First-principles data

| crystal | space group | theory | result |
|---|---|---|---|
| LiCoPdF$_{6}$ | P4$_{2}$nm | r²SCAN+U | m$_{e}$* (DOS) 4.8 m₀; effective density of states in the conduction band at 300 K 2.6e+20 per cm³; E(next same-spin CB) − E(lowest CB) 0.00 eV; effective mass of holes 5.6 m₀; density-of-states mass m$_{d}$* for holes 16 m₀; effective density of states in the valence band at 300 K 1.6e+21 per cm³ |
| KIn$_{2}$CrCl$_{6}$ | P2$_{1}$/c | r²SCAN+U+rVV10 | m$_{e}$* (DOS) 2.3 m₀; effective density of states in the conduction band at 300 K 8.7e+19 per cm³; E(next same-spin CB) − E(lowest CB) 0.00 eV; E$_{CBM}$(opposite spin) − E$_{CBM}$ 1.21 eV; effective mass of holes 2.6 m₀; density-of-states mass m$_{d}$* for holes 3.6 m₀ |
| Ag$_{2}$MnF$_{8}$ | P$\bar{3}$m1 | r²SCAN+U | m$_{e}$* (DOS) 4.2 m₀; effective density of states in the conduction band at 300 K 2.1e+20 per cm³; E(next same-spin CB) − E(lowest CB) 0.03 eV; effective mass of holes 0.56 m₀; density-of-states mass m$_{d}$* for holes 3.6 m₀; effective density of states in the valence band at 300 K 1.7e+20 per cm³ |
| Y$_{6}$FeBr$_{10}$ | P$\bar{1}$ | r²SCAN+rVV10 | m$_{e}$* (DOS) 2.1 m₀; effective density of states in the conduction band at 300 K 7.5e+19 per cm³; E(next same-spin CB) − E(lowest CB) 0.17 eV; E$_{CBM}$(opposite spin) − E$_{CBM}$ 0.79 eV; effective mass of holes 5.9 m₀; density-of-states mass m$_{d}$* for holes 3.7 m₀ |
| KBeScS$_{3}$ | Cmcm | r2SCAN meta-GGA | m$_{e}$* (DOS) 1.1 m₀; effective density of states in the conduction band at 300 K 3.1e+19 per cm³; spacing of the two lowest CBs 0.19 eV; effective mass of holes 0.71 m₀; density-of-states mass m$_{d}$* for holes 1.4 m₀; effective density of states in the valence band at 300 K 4.2e+19 per cm³ |
| C$_{18}$H$_{22}$Cl$_{4}$N$_{6}$O$_{4}$Pt | P$\bar{1}$ | r²SCAN+rVV10 | m$_{e}$* (DOS) 13 m₀; effective density of states in the conduction band at 300 K 1.2e+21 per cm³; spacing of the two lowest CBs 0.00 eV; effective mass of holes 18 m₀; density-of-states mass m$_{d}$* for holes 11 m₀; effective density of states in the valence band at 300 K 9.2e+20 per cm³ |
| Mg$_{2}$TaVO$_{6}$ | P2$_{1}$/m | r²SCAN+U | m$_{e}$* (DOS) 4.2 m₀; effective density of states in the conduction band at 300 K 2.1e+20 per cm³; E(next same-spin CB) − E(lowest CB) 0.06 eV; effective mass of holes 9.8 m₀; density-of-states mass m$_{d}$* for holes 14 m₀; effective density of states in the valence band at 300 K 1.4e+21 per cm³ |
| Cu$_{2}$HgSiTe$_{2}$S$_{2}$ | C2 | r2SCAN meta-GGA | m$_{e}$* (DOS) 0.12 m₀; effective density of states in the conduction band at 300 K 1.1e+18 per cm³; spacing of the two lowest CBs 1.34 eV; effective mass of holes 0.38 m₀; density-of-states mass m$_{d}$* for holes 0.60 m₀; effective density of states in the valence band at 300 K 1.2e+19 per cm³ |